## Be2Pd in Pnma, No. 62
isotropic Eliashberg theory in r²SCAN results
Tc from the isotropic Eliashberg equations using r2SCAN with any SOC correction applied: 0.4 K

## Be8GeSi2As2Se7 in Pmm2, No. 25
r2SCAN results
net magnetization: 0.00 μ_B/atom

## 1T-PtTe2
optB86b-vdW results
net magnetization: 0.00 μ_B/atom

## W2ReTc in P42/mmc
r2SCAN results
cell volume per atom: 15.3 A^3/atom

## InGeSiP in Pmc21
r²SCAN+rVV10 results
calculated smallest valence-to-conduction band separation at the same k-point: 0.95 eV

## Mn2Pa in Fd-3m, No. 227
r2SCAN results
net magnetization: 1.35 μ_B/atom

## Pd3CuO4 in Pmna, No. 53
HSE06 results
calculated E_gap: 1.75 eV

## Na4Ba3SrTi4Ta4O24 in R3m
r²SCAN+rVV10 results
D_calc: 6.35 g/cm³
formation energy with respect to competing phases: 26 meV per atom
atomization energy per atom: 6.56 eV atom⁻¹

## Al4LaLiSi4 in P-3m1, No. 164
Meep, on r²SCAN results
wire-grid PER at 365 nm: 48.0 dB
wire-grid polarizer transmittance at 365 nm: 59 %

## RuTiTe in F-43m, No. 216
r2SCAN results
remark: with spin-orbit coupling
formation energy with respect to competing phases: 47 meV per atom

## CaSi2B2O8 in P-1, No. 2
r2SCAN results
D_calc: 3.77 g/cm³
formation energy with respect to competing phases: 161 meV per atom
atomization energy per atom: 6.37 eV atom⁻¹
measured: CaSi2B2O8 (danburite, Pnma): density = 3 g/cm³ (single crystal)

## HfPr3As2F7 in R3m, No. 160
HSE06 results
remark: 4f levels left out
calculated smallest valence-to-conduction band separation at the same k-point: 1.37 eV

## TiSi3C4 in P3m1
HSE06 results
ΔEf: -0.21 eV atom⁻¹

## SrNaP in P-62m, No. 189
a fit to the RPA's screening (on r²SCAN's bands) results
range-separation parameter of the model dielectric function: 1.15 Å⁻¹

## Cu3Ni2Mg3Sc2Sb5 in Imm2, No. 44
r2SCAN results
D_calc: 6.21 g/cm³
atomization energy per atom: 3.70 eV atom⁻¹
N(EF): 0.038 per eV per atom

## PtBi4Te3 in R3m, No. 160
r²SCAN+rVV10 results
K0: 47 GPa